Relaxed structures from a DFT study of interstitial H in amorphous In-Sc oxide (In:Sc = 5:1)

They can include metastable forms and reference structures, such as a clean host or a free molecule. Learned potentials proposed many of the starting structures, and made any amorphous part.

A periodic cell (HIn50O90Sc10, charge +1), relaxed in r2SCAN:
151
Lattice="12.5584 0 0 0 12.5584 0 0 0 12.5584" pbc="T T T"
O 1.583 12.18 0.101
O 4.657 2.391 0.191
O 6.793 5.231 0.29
In 10.902 12.115 0.478
O 6.131 11.81 0.8
In 6.872 7.352 1.024
O 2.585 7.429 1.324
O 7.674 9.259 1.339
O 12.224 10.849 1.389
O 10.996 4.846 1.457
O 10.434 8.404 1.478
Sc 12.451 8.883 1.471
O 3.694 10.646 1.622
O 8.339 2.566 1.723
O 2.381 1.501 1.835
O 9.239 11.746 1.821
In 0.629 5.08 1.908
In 3.917 5.756 1.912
In 1.671 11.533 2.072
O 11.242 1.207 2.238
In 7.252 4.264 2.175
In 7.656 0.581 2.268
In 10.317 3.058 2.293
In 4.227 2.401 2.38
O 5.243 7.356 2.411
O 8.145 6.174 2.535
In 10.31 6.578 2.467
O 5.233 4.233 2.65
O 12.521 7.005 2.557
In 3.419 8.804 2.663
O 2.452 4.632 2.833
O 5.693 1.007 2.871
In 0.641 1.661 2.998
O 1.387 9.501 3.069
In 8.522 9.818 3.091
In 4.948 11.603 3.171
O 0.018 3.656 3.395
O 7.069 11.301 3.59
O 0.192 12.193 3.706
In 10.567 12.345 3.794
O 2.879 11.947 3.931
O 4.712 9.714 4.135
O 8.694 0.849 4.227
O 10.151 10.327 4.198
O 10.038 3.545 4.25
O 3.099 7.422 4.325
In 0.997 7.61 4.303
Sc 5.747 7.954 4.3
O 3.937 2.551 4.483
O 7.38 3.966 4.498
O 10.219 6.276 4.503
O 7.701 8.322 4.53
Sc 1.876 3.961 4.771
In 8.143 6.037 4.818
O 1.472 1.911 4.887
O 5.764 6.041 5.037
In 1.343 10.912 4.989
In 5.329 3.962 5.101
Sc 11.392 4.673 5.181
O 0.643 5.801 5.194
In 7.185 12.268 5.449
In 8.7 2.636 5.545
In 3.251 0.885 5.605
O 0.232 9.179 5.589
O 5.027 12.221 5.593
O 3.332 4.572 6.03
O 10.939 12.308 6.014
In 3.922 6.67 6.129
In 10.843 10.126 6.146
O 0.425 3.643 6.34
In 12.516 1.589 6.385
O 5.458 8.329 6.37
In 4.688 10.274 6.366
O 1.403 12.4 6.493
O 10.513 2.415 6.733
Sc 7.665 8.639 6.653
O 7.135 10.638 6.768
O 7.907 1.07 6.859
O 8.036 6.601 6.886
O 9.661 8.679 6.952
O 10.951 5.324 7.109
O 2.661 9.879 7.093
O 5.698 3.394 7.297
O 2.182 7.102 7.307
In 0.599 5.457 7.419
O 8.231 3.82 7.5
Sc 0.939 8.743 7.541
In 9.893 0.602 7.749
O 3.471 1.608 7.653
O 4.722 5.757 7.881
Sc 3.761 3.634 7.966
In 6.782 5.337 7.975
O 11.934 10.267 7.972
Sc 10.15 7.021 8.091
O 12.086 0.966 8.396
O 12.262 7.193 8.355
In 0.736 11.798 8.377
In 7.13 2.259 8.524
In 10.165 3.828 8.454
O 4.896 10.871 8.473
O 1.999 4.659 8.752
O 7.555 8.756 8.844
O 9.163 11.502 8.831
In 7.036 11.118 8.903
In 4.136 0.261 9.086
In 3.201 6.452 9.058
H 8.465 8.752 9.211
Sc 3.308 9.783 9.217
O 9.232 1.975 9.292
O 6.257 0.545 9.384
O 9.391 5.655 9.377
O 1.36 9.162 9.471
O 2.399 11.686 9.552
O 4.327 8.064 9.728
Sc 10.64 10.531 9.725
O 10.354 8.553 9.826
O 11.696 3.596 9.959
O 4.041 3.768 10.014
O 6.477 5.858 10.054
In 12.307 1.589 10.405
In 0.087 7.625 10.409
O 12.202 11.724 10.403
In 6.336 8.077 10.466
O 1.924 6.557 10.734
O 6.906 2.867 10.76
O 1.691 2.171 10.864
In 2.151 4.277 10.942
O 6.616 10.328 10.9
In 8.255 5.484 11.121
O 4.289 0.019 11.256
In 1.239 10.665 11.311
In 9.01 2.103 11.369
O 3.139 9.716 11.404
In 5.401 4.258 11.508
In 6.059 1.032 11.712
O 11.277 6.67 11.67
In 11.383 4.631 11.782
O 8.106 7.505 11.751
O 9.865 10.552 11.763
O 10.921 1.316 11.938
O 9.418 4.018 11.949
In 3.342 7.602 11.948
In 10.015 8.367 11.956
O 0.197 8.969 12.05
O 8.018 0.526 12.2
In 2.832 1.22 12.284
O 3.824 5.413 12.347
O 5.336 8.284 12.338
In 4.806 10.577 12.307
O 0.771 4.383 12.516
In 7.917 10.917 12.552

A periodic cell (HIn50O90Sc10, charge +1), relaxed in HSE06:
151
Lattice="12.5584 0 0 0 12.5584 0 0 0 12.5584" pbc="T T T"
O 1.652 12.148 0.111
O 4.657 2.375 0.188
O 6.795 5.229 0.28
In 10.877 12.102 0.495
O 6.138 11.79 0.745
In 6.879 7.363 1.023
O 2.626 7.441 1.314
O 7.713 9.255 1.35
O 10.471 8.352 1.409
Sc 12.452 8.881 1.448
O 12.231 10.85 1.355
O 10.983 4.838 1.461
O 3.712 10.645 1.637
O 2.371 1.545 1.832
O 8.347 2.591 1.788
O 9.223 11.766 1.829
In 0.625 5.08 1.905
In 3.925 5.757 1.918
In 1.669 11.51 2.07
In 7.241 4.279 2.164
In 7.665 0.601 2.288
O 11.236 1.225 2.279
In 10.322 3.071 2.349
In 4.237 2.383 2.379
In 10.306 6.578 2.448
O 5.252 7.354 2.408
O 8.142 6.171 2.527
O 5.229 4.215 2.63
O 12.53 7.007 2.55
In 3.417 8.809 2.66
O 5.682 0.969 2.815
O 2.439 4.693 2.86
In 0.646 1.657 3.015
O 1.381 9.499 3.039
In 8.473 9.841 3.126
In 4.929 11.599 3.198
O 0.028 3.66 3.385
O 7.05 11.321 3.608
O 0.182 12.191 3.688
In 10.555 12.354 3.82
O 2.857 11.949 3.934
O 4.706 9.71 4.131
O 8.682 0.849 4.246
O 10.122 10.339 4.204
O 10.064 3.534 4.306
O 3.085 7.454 4.341
In 0.996 7.623 4.289
Sc 5.722 7.946 4.306
O 3.99 2.516 4.481
O 7.38 3.984 4.52
O 10.2 6.273 4.473
O 7.674 8.319 4.527
Sc 1.843 3.99 4.771
In 8.133 6.045 4.803
O 1.47 1.929 4.904
O 5.711 6.034 5.011
In 1.313 10.945 4.984
In 5.327 3.959 5.109
Sc 11.384 4.719 5.199
O 0.632 5.83 5.206
In 7.17 12.265 5.471
In 3.249 0.896 5.615
In 8.697 2.643 5.564
O 0.25 9.198 5.581
O 5.01 12.202 5.597
O 3.319 4.549 6.024
O 10.929 12.288 6.025
In 3.903 6.652 6.119
In 10.835 10.113 6.148
O 0.405 3.668 6.334
In 12.523 1.621 6.419
O 5.449 8.329 6.363
In 4.673 10.259 6.37
O 1.394 12.409 6.495
Sc 7.655 8.626 6.656
O 10.512 2.398 6.766
O 7.151 10.634 6.772
O 7.903 1.076 6.855
O 7.987 6.59 6.853
O 9.663 8.652 6.93
O 10.956 5.338 7.127
O 2.67 9.869 7.115
O 5.696 3.394 7.31
O 2.187 7.097 7.319
In 0.6 5.47 7.429
O 8.224 3.812 7.513
Sc 0.955 8.747 7.542
O 3.485 1.606 7.664
In 9.889 0.6 7.75
O 4.716 5.746 7.861
Sc 3.763 3.64 7.968
In 6.778 5.33 7.972
O 11.944 10.258 7.966
Sc 10.172 7.045 8.131
O 12.106 0.964 8.41
O 12.273 7.202 8.382
In 0.737 11.791 8.377
In 7.128 2.251 8.529
In 10.152 3.836 8.459
O 4.904 10.859 8.466
O 1.991 4.662 8.752
O 7.561 8.742 8.835
O 9.176 11.508 8.829
In 7.045 11.109 8.9
In 4.149 0.24 9.074
In 3.224 6.443 9.053
H 8.471 8.753 9.199
Sc 3.32 9.775 9.221
O 9.22 1.973 9.291
O 6.265 0.53 9.363
O 9.38 5.658 9.367
O 1.383 9.145 9.467
O 2.407 11.673 9.532
O 4.341 8.052 9.731
Sc 10.643 10.536 9.727
O 10.282 8.578 9.798
O 11.664 3.58 9.973
O 4.024 3.817 10.021
O 6.483 5.859 10.036
In 12.304 1.595 10.409
In 0.161 7.609 10.424
O 12.227 11.697 10.39
In 6.349 8.077 10.457
O 1.977 6.551 10.737
O 6.881 2.853 10.752
O 1.666 2.189 10.919
In 2.148 4.284 10.948
O 6.638 10.318 10.884
In 8.241 5.478 11.106
O 4.291 0.038 11.234
In 1.259 10.664 11.307
In 9.019 2.092 11.357
O 3.16 9.712 11.399
In 5.395 4.243 11.518
O 11.281 6.67 11.588
In 6.061 1.022 11.709
In 11.366 4.643 11.778
O 8.107 7.487 11.753
O 9.862 10.548 11.765
O 10.916 1.27 11.921
O 9.409 4.012 11.916
In 10.01 8.349 11.913
In 3.385 7.595 11.951
O 0.237 8.961 12.04
O 8.014 0.552 12.218
In 2.84 1.22 12.29
O 5.362 8.289 12.327
In 4.804 10.577 12.303
O 3.845 5.409 12.37
O 0.756 4.447 12.501
In 7.917 10.914 12.548

A periodic cell (HIn50O90Sc10, charge -1), relaxed in r2SCAN:
151
Lattice="12.5584 0 0 0 12.5584 0 0 0 12.5584" pbc="T T T"
In 7.93 10.906 0.021
O 1.63 12.182 0.093
O 4.696 2.376 0.192
O 6.782 5.205 0.305
In 10.886 12.116 0.412
O 6.171 11.88 0.794
In 6.868 7.35 1.034
O 2.629 7.407 1.325
O 12.227 10.877 1.314
O 7.659 9.26 1.378
O 10.994 4.82 1.47
O 10.397 8.396 1.491
Sc 12.412 8.919 1.51
O 8.296 2.534 1.724
O 3.751 10.638 1.658
O 2.402 1.522 1.814
O 9.249 11.752 1.785
In 0.626 5.082 1.913
In 3.928 5.749 1.912
In 1.712 11.526 2.05
O 11.264 1.22 2.195
In 7.25 4.256 2.194
In 7.641 0.541 2.309
In 10.279 3.029 2.264
In 4.248 2.381 2.382
O 5.257 7.346 2.442
O 8.147 6.164 2.538
In 10.308 6.557 2.464
O 12.511 7.005 2.559
O 5.23 4.222 2.652
In 3.425 8.788 2.684
O 2.453 4.629 2.829
O 5.688 0.987 2.906
In 0.657 1.678 2.968
O 1.378 9.506 3.039
In 8.601 9.772 3.112
In 4.961 11.595 3.293
O 0.035 3.658 3.41
O 7.115 11.257 3.594
O 0.244 12.203 3.6
In 10.615 12.328 3.735
O 2.875 11.928 3.935
O 10.399 10.236 4
O 8.756 0.832 4.187
O 10.035 3.536 4.221
O 4.704 9.683 4.168
O 3.044 7.399 4.313
In 0.959 7.613 4.322
Sc 5.79 7.965 4.338
O 3.944 2.543 4.486
O 7.384 3.962 4.503
O 10.22 6.258 4.501
O 7.738 8.317 4.565
Sc 1.872 3.948 4.764
In 8.145 6.063 4.846
O 1.493 1.895 4.869
O 5.755 6.022 5.022
In 1.275 10.936 4.96
In 5.332 3.949 5.115
Sc 11.376 4.651 5.191
O 0.617 5.784 5.192
In 8.698 2.607 5.51
In 7.355 12.086 5.513
In 3.28 0.86 5.608
O 0.226 9.189 5.59
O 5.054 12.193 5.57
O 11.159 12.449 5.892
O 3.318 4.563 6.028
H 9.065 11.207 6.048
In 3.903 6.659 6.113
In 10.686 10.168 6.104
In 12.521 1.565 6.344
O 0.422 3.62 6.339
O 5.377 8.265 6.369
In 4.687 10.259 6.436
O 1.475 12.369 6.493
O 10.492 2.435 6.725
O 7.905 1.075 6.821
O 6.868 10.541 6.83
O 7.986 6.555 6.913
Sc 7.624 8.595 6.867
O 9.67 8.61 6.995
O 10.936 5.326 7.118
O 2.654 9.835 7.176
O 5.678 3.374 7.29
O 2.147 7.089 7.28
In 0.583 5.439 7.416
O 8.2 3.808 7.535
Sc 0.903 8.746 7.541
In 9.898 0.557 7.667
O 3.471 1.597 7.662
O 4.681 5.729 7.898
O 11.874 10.299 7.906
Sc 3.748 3.622 7.978
In 6.739 5.302 7.997
Sc 10.171 7.049 8.18
O 12.096 0.946 8.373
In 10.148 3.818 8.439
O 12.286 7.164 8.367
In 0.731 11.767 8.357
In 7.133 2.208 8.505
O 4.827 10.868 8.563
O 1.989 4.645 8.76
O 7.38 8.787 8.84
O 9.142 11.51 8.823
In 3.149 6.465 9.038
In 7.012 10.987 8.961
In 4.126 0.255 9.107
O 9.258 1.941 9.246
Sc 3.269 9.779 9.265
O 6.263 0.506 9.376
O 9.434 5.634 9.442
O 1.295 9.19 9.489
O 2.353 11.709 9.589
Sc 10.61 10.5 9.689
O 4.262 8.034 9.786
O 10.583 8.51 9.901
O 11.689 3.587 9.951
O 4.036 3.703 10.022
O 6.465 5.804 10.076
In 12.318 1.584 10.366
In 0.065 7.632 10.448
In 6.353 8.066 10.439
O 12.153 11.692 10.408
O 6.924 2.848 10.747
O 1.901 6.543 10.743
O 1.69 2.176 10.866
In 2.162 4.283 10.961
O 6.582 10.339 10.993
In 8.244 5.446 11.144
O 4.302 0.02 11.265
In 9.035 2.084 11.309
In 1.205 10.659 11.335
O 3.132 9.733 11.445
In 5.401 4.225 11.506
In 6.105 0.996 11.7
O 9.853 10.506 11.745
In 11.38 4.609 11.781
O 11.302 6.646 11.763
O 8.114 7.463 11.781
O 10.951 1.336 11.916
In 3.343 7.603 11.935
O 9.418 3.979 11.978
In 10.004 8.334 11.962
O 8.084 0.475 12.089
O 0.289 8.922 12.129
In 2.858 1.233 12.269
O 3.81 5.372 12.339
O 5.35 8.241 12.326
In 4.82 10.588 12.337
O 0.766 4.357 12.531

A periodic cell (HIn50O90Sc10, charge -1), relaxed in HSE06:
151
Lattice="12.5584 0 0 0 12.5584 0 0 0 12.5584" pbc="T T T"
In 7.926 10.909 0.025
O 1.68 12.155 0.107
O 4.693 2.361 0.187
O 6.785 5.205 0.286
In 10.873 12.101 0.447
O 6.161 11.839 0.761
In 6.873 7.359 1.025
O 2.665 7.413 1.308
O 12.233 10.86 1.291
O 10.443 8.361 1.442
O 7.705 9.249 1.383
O 10.976 4.816 1.474
Sc 12.435 8.9 1.476
O 3.757 10.628 1.658
O 2.399 1.568 1.809
O 8.328 2.569 1.795
O 9.236 11.767 1.797
In 0.623 5.077 1.909
In 3.933 5.743 1.907
In 1.709 11.488 2.049
O 11.263 1.229 2.236
In 7.243 4.27 2.174
In 7.664 0.567 2.324
In 10.307 3.044 2.339
In 4.266 2.36 2.379
In 10.307 6.562 2.446
O 5.265 7.334 2.427
O 8.145 6.159 2.525
O 5.231 4.201 2.62
O 12.522 6.999 2.554
In 3.428 8.786 2.672
O 5.692 0.949 2.851
O 2.44 4.686 2.856
In 0.675 1.661 2.984
O 1.378 9.491 3.002
In 8.549 9.793 3.148
In 4.951 11.586 3.294
O 0.039 3.646 3.382
O 7.107 11.28 3.617
O 0.243 12.19 3.581
In 10.607 12.345 3.771
O 2.863 11.923 3.929
O 10.331 10.27 4.046
O 4.714 9.676 4.144
O 8.746 0.837 4.213
O 10.064 3.525 4.292
O 3.04 7.43 4.323
In 0.966 7.624 4.305
Sc 5.757 7.945 4.333
O 4 2.503 4.481
O 7.385 3.979 4.527
O 10.197 6.26 4.472
O 7.704 8.303 4.552
Sc 1.835 3.973 4.761
In 8.131 6.065 4.821
O 1.493 1.91 4.886
O 5.691 6.006 4.989
In 1.259 10.963 4.96
In 5.328 3.94 5.124
Sc 11.365 4.705 5.213
O 0.607 5.807 5.196
In 8.692 2.618 5.539
In 7.335 12.102 5.53
In 3.278 0.865 5.617
O 0.253 9.203 5.575
O 5.035 12.174 5.57
O 11.179 12.481 5.891
O 3.297 4.535 6.022
In 3.885 6.639 6.103
In 10.663 10.167 6.136
H 9.097 11.275 6.146
O 0.386 3.639 6.323
In 12.508 1.588 6.364
O 5.365 8.257 6.356
In 4.694 10.245 6.432
O 1.482 12.371 6.494
O 7.888 1.088 6.824
O 10.468 2.422 6.781
O 6.885 10.534 6.815
O 7.917 6.539 6.866
Sc 7.603 8.57 6.86
O 9.657 8.584 6.986
O 10.936 5.337 7.135
O 2.678 9.819 7.181
O 5.672 3.375 7.298
O 2.151 7.08 7.281
In 0.584 5.445 7.42
Sc 0.927 8.751 7.529
O 8.184 3.807 7.574
In 9.88 0.555 7.673
O 3.491 1.591 7.673
O 4.664 5.717 7.882
O 11.887 10.301 7.895
Sc 3.744 3.624 7.978
In 6.72 5.293 7.991
Sc 10.206 7.07 8.207
O 12.117 0.951 8.386
O 12.3 7.172 8.369
In 0.736 11.773 8.354
In 7.128 2.203 8.523
In 10.13 3.826 8.456
O 4.843 10.854 8.551
O 1.975 4.642 8.754
O 7.363 8.778 8.825
O 9.157 11.513 8.841
In 3.152 6.456 9.031
In 7.025 10.97 8.955
In 4.145 0.23 9.093
O 9.239 1.934 9.262
Sc 3.281 9.768 9.254
O 6.273 0.486 9.366
O 9.436 5.656 9.433
O 1.32 9.174 9.472
O 2.368 11.692 9.563
Sc 10.63 10.517 9.708
O 4.265 8.016 9.782
O 10.6 8.534 9.9
O 11.657 3.578 9.969
O 4.017 3.746 10.025
O 6.471 5.804 10.058
In 12.312 1.596 10.371
In 0.096 7.641 10.445
In 6.354 8.064 10.428
O 12.191 11.67 10.39
O 6.893 2.831 10.742
O 1.925 6.541 10.736
O 1.664 2.191 10.915
In 2.157 4.293 10.968
O 6.602 10.335 10.983
In 8.236 5.451 11.123
O 4.297 0.037 11.246
In 9.037 2.072 11.313
In 1.236 10.662 11.325
O 3.157 9.728 11.427
In 5.395 4.216 11.508
In 6.094 0.989 11.699
O 11.308 6.652 11.715
In 11.364 4.625 11.781
O 8.12 7.456 11.774
O 9.847 10.511 11.753
O 10.941 1.278 11.897
O 9.408 3.979 11.932
In 3.365 7.597 11.925
In 10.001 8.329 11.939
O 0.342 8.921 12.112
O 8.06 0.52 12.161
In 2.859 1.232 12.275
O 5.368 8.235 12.309
In 4.819 10.585 12.324
O 3.818 5.363 12.35
O 0.749 4.403 12.519

A periodic cell (HIn50O90Sc10, charge +1), relaxed in r2SCAN:
151
Lattice="12.5584 0 0 0 12.5584 0 0 0 12.5584" pbc="T T T"
In 7.927 10.903 0.011
O 1.624 12.148 0.139
O 4.672 2.374 0.19
O 6.796 5.22 0.303
In 10.902 12.092 0.465
O 6.133 11.805 0.802
In 6.871 7.34 1.006
O 2.636 7.41 1.334
O 7.664 9.241 1.347
O 12.213 10.842 1.399
O 10.998 4.827 1.459
O 10.433 8.418 1.483
Sc 12.461 8.874 1.469
O 3.736 10.607 1.653
O 2.396 1.513 1.838
O 8.369 2.584 1.759
O 9.255 11.723 1.83
In 0.63 5.054 1.899
In 3.926 5.741 1.92
In 1.667 11.487 2.103
In 7.678 0.586 2.239
In 7.271 4.269 2.197
O 11.247 1.186 2.252
In 10.35 3.053 2.342
In 4.252 2.389 2.37
In 10.324 6.573 2.433
O 5.268 7.36 2.438
O 8.161 6.176 2.549
O 12.53 6.986 2.531
O 5.246 4.228 2.654
In 3.429 8.792 2.689
O 5.72 1.006 2.866
O 2.446 4.638 2.852
In 0.649 1.615 2.988
O 1.392 9.478 3.063
In 8.485 9.783 3.117
In 4.963 11.596 3.186
O -0.001 3.617 3.378
O 7.069 11.302 3.567
O 0.208 12.149 3.733
In 10.571 12.312 3.778
O 2.891 11.917 3.942
O 8.708 0.863 4.216
O 4.741 9.677 4.231
O 10.097 10.319 4.235
O 10.003 3.62 4.273
O 3.045 7.418 4.307
In 0.94 7.606 4.291
Sc 5.727 7.882 4.33
O 3.939 2.54 4.465
O 7.377 4.019 4.542
O 10.28 6.339 4.487
O 7.661 8.28 4.562
Sc 1.831 3.924 4.753
In 8.222 6.065 4.826
O 1.456 1.894 4.881
In 5.332 3.921 5.121
O 5.613 6.02 5.059
In 1.393 10.885 5.055
Sc 11.384 4.708 5.208
O 0.659 5.786 5.202
In 7.203 12.291 5.417
O 5.038 12.29 5.545
In 3.239 0.901 5.608
In 8.697 2.648 5.558
O 0.214 9.163 5.584
In 3.741 6.51 6.044
O 10.945 12.323 6.007
O 3.26 4.453 6.073
In 10.868 10.144 6.148
O 0.383 3.625 6.334
In 12.486 1.566 6.379
In 4.683 10.374 6.351
O 5.319 8.317 6.515
O 1.398 12.427 6.511
O 10.494 2.413 6.749
O 7.064 10.631 6.668
Sc 7.781 8.673 6.764
O 7.903 1.082 6.851
O 7.979 6.6 6.864
O 9.747 8.67 7.006
O 2.626 9.916 7
O 10.933 5.343 7.128
O 5.688 3.384 7.308
O 2.157 7.087 7.306
In 0.584 5.417 7.447
H 5.364 8.001 7.434
O 8.221 3.816 7.547
Sc 0.927 8.731 7.541
O 3.478 1.587 7.669
In 9.88 0.594 7.759
O 4.705 5.797 7.826
Sc 3.749 3.595 7.992
In 6.757 5.317 7.966
O 11.957 10.272 7.966
Sc 10.208 7.063 8.207
O 12.073 0.96 8.41
O 12.302 7.161 8.381
O 4.867 10.884 8.443
In 0.744 11.806 8.394
In 7.131 2.228 8.546
In 10.159 3.83 8.468
O 7.286 8.796 8.699
O 2.002 4.642 8.768
O 9.167 11.459 8.777
In 7.039 10.99 8.885
In 4.157 0.254 9.108
In 3.199 6.446 9.052
Sc 3.314 9.777 9.22
O 9.237 1.96 9.311
O 6.288 0.49 9.393
O 9.453 5.663 9.437
O 1.386 9.155 9.452
O 4.348 8.07 9.634
O 2.404 11.686 9.567
Sc 10.644 10.508 9.716
O 10.6 8.523 9.907
O 11.706 3.604 9.956
O 4.05 3.756 10.021
O 6.474 5.816 10.042
In 12.309 1.6 10.406
In 0.107 7.644 10.449
In 6.394 8.089 10.405
O 12.203 11.691 10.415
O 1.947 6.551 10.74
O 6.908 2.835 10.772
O 1.702 2.154 10.868
O 6.624 10.336 10.94
In 2.165 4.267 10.961
In 8.238 5.459 11.122
O 4.292 0.005 11.265
In 1.276 10.671 11.314
In 9.018 2.093 11.388
O 3.182 9.701 11.383
In 5.406 4.229 11.524
In 6.074 0.994 11.715
O 8.122 7.483 11.746
In 11.379 4.641 11.779
O 11.348 6.682 11.783
O 9.859 10.534 11.751
O 10.932 1.3 11.938
O 9.42 4.011 11.947
In 3.355 7.587 11.952
In 10.012 8.345 11.964
O 0.349 8.954 12.1
O 8.035 0.54 12.278
In 2.84 1.207 12.296
O 5.357 8.23 12.286
In 4.834 10.548 12.312
O 3.822 5.377 12.358
O 0.768 4.352 12.514

A periodic cell (HIn50O90Sc10, charge +1), relaxed in HSE06:
151
Lattice="12.5584 0 0 0 12.5584 0 0 0 12.5584" pbc="T T T"
In 7.924 10.901 0.01
O 4.673 2.36 0.187
O 1.704 12.114 0.158
O 6.799 5.226 0.286
In 10.876 12.085 0.482
O 6.142 11.789 0.753
In 6.874 7.353 1.001
O 2.678 7.408 1.326
O 10.467 8.379 1.431
Sc 12.465 8.875 1.449
O 7.702 9.237 1.358
O 12.221 10.846 1.36
O 10.989 4.815 1.465
O 3.762 10.596 1.672
O 2.387 1.56 1.837
O 8.377 2.606 1.819
O 9.243 11.747 1.84
In 0.633 5.052 1.897
In 3.937 5.733 1.919
In 1.664 11.459 2.109
In 7.263 4.284 2.176
In 7.684 0.601 2.258
O 11.244 1.201 2.298
In 4.265 2.37 2.37
In 10.355 3.063 2.394
In 10.328 6.571 2.412
O 5.276 7.352 2.437
O 8.166 6.169 2.537
O 12.537 6.984 2.522
O 5.249 4.207 2.622
In 3.427 8.787 2.686
O 5.707 0.964 2.817
O 2.438 4.691 2.88
In 0.658 1.606 3.006
O 1.384 9.467 3.018
In 8.436 9.797 3.154
In 4.947 11.584 3.214
O 0.013 3.617 3.366
O 7.052 11.317 3.584
O 0.202 12.14 3.722
In 10.558 12.32 3.804
O 2.872 11.912 3.948
O 8.694 0.862 4.237
O 4.74 9.667 4.234
O 10.027 3.608 4.325
O 3.019 7.459 4.326
In 0.93 7.62 4.276
Sc 5.7 7.865 4.339
O 10.063 10.334 4.25
O 3.999 2.506 4.467
O 10.27 6.337 4.457
O 7.378 4.04 4.564
O 7.635 8.27 4.554
Sc 1.791 3.943 4.75
In 8.226 6.071 4.803
O 1.458 1.906 4.897
O 5.525 6.003 5.022
In 5.336 3.915 5.133
In 1.373 10.919 5.069
Sc 11.376 4.748 5.228
O 0.647 5.81 5.211
In 7.19 12.289 5.438
In 3.242 0.915 5.622
In 8.695 2.654 5.576
O 0.223 9.184 5.57
O 5.023 12.269 5.552
In 3.692 6.471 6.021
O 10.941 12.313 6.017
O 3.229 4.419 6.072
In 10.857 10.132 6.155
O 0.355 3.643 6.326
In 12.487 1.588 6.41
In 4.672 10.356 6.354
O 5.338 8.318 6.505
O 1.392 12.446 6.522
O 7.084 10.628 6.672
O 7.898 1.09 6.849
O 10.487 2.4 6.783
O 7.899 6.59 6.811
Sc 7.766 8.656 6.769
O 9.744 8.641 6.994
O 2.627 9.922 7
O 10.938 5.356 7.145
O 5.682 3.39 7.317
O 2.158 7.085 7.307
H 5.333 7.953 7.401
In 0.584 5.424 7.454
Sc 0.944 8.74 7.536
O 8.21 3.813 7.566
O 3.497 1.586 7.682
In 9.874 0.595 7.764
O 4.689 5.796 7.8
Sc 3.745 3.601 7.996
In 6.742 5.31 7.958
O 11.969 10.27 7.956
Sc 10.249 7.089 8.244
O 12.089 0.958 8.428
O 12.322 7.168 8.393
O 4.874 10.87 8.434
In 0.747 11.804 8.401
In 10.142 3.842 8.475
In 7.129 2.222 8.551
O 7.303 8.796 8.702
O 1.992 4.646 8.768
O 9.186 11.462 8.778
In 7.051 10.979 8.883
In 3.208 6.446 9.041
In 4.175 0.233 9.097
Sc 3.324 9.772 9.227
O 9.224 1.959 9.312
O 6.297 0.475 9.372
O 9.448 5.682 9.424
O 1.408 9.144 9.441
O 4.356 8.062 9.627
O 2.415 11.675 9.553
Sc 10.661 10.522 9.726
O 10.618 8.545 9.905
O 11.671 3.596 9.97
O 4.036 3.802 10.023
O 6.483 5.819 10.022
In 12.308 1.619 10.411
In 6.398 8.092 10.393
O 12.234 11.666 10.409
In 0.145 7.649 10.454
O 1.982 6.556 10.736
O 6.883 2.821 10.763
O 1.68 2.176 10.923
O 6.635 10.329 10.931
In 2.169 4.284 10.972
In 8.233 5.466 11.103
O 4.296 0.026 11.245
In 1.298 10.672 11.32
In 9.024 2.086 11.377
O 3.203 9.697 11.377
In 5.403 4.219 11.526
In 6.076 0.986 11.715
O 11.347 6.679 11.724
O 8.126 7.479 11.741
In 11.366 4.65 11.781
O 9.851 10.533 11.754
O 10.927 1.26 11.921
O 9.41 4.009 11.911
In 10.011 8.336 11.938
In 3.382 7.581 11.951
O 0.394 8.947 12.096
O 8.031 0.567 12.295
In 2.849 1.21 12.303
O 5.375 8.226 12.273
In 4.834 10.55 12.308
O 3.834 5.366 12.37
O 0.758 4.408 12.503
